Task: estimate the DFT (r2SCAN) result for Na2BaSr2Sn2 (R-3m).
Answer: volume 36.7 Å³/atom